First-principles data

r2SCAN+rVV10 shifted to the HSE06 gap run on C4H10HgS2 (C2/c) finished: real part of the refractive index for E ∥ b at 589 nm = 1.86, refractive index at 589 nm for light polarized at 40° to a = 1.94, refractive index at 35° from [001] at a wavelength of 589 nm = 2.13
r2SCAN shifted to the HSE06 gap run on Rb2HgF5 (C2/c) finished: RI at 589 nm (along c) = 1.43, n (λ = 589 nm, E nearly ⊥ bc) = 1.74, refractive index n at 4° from [010] (λ = 589 nm) = 1.84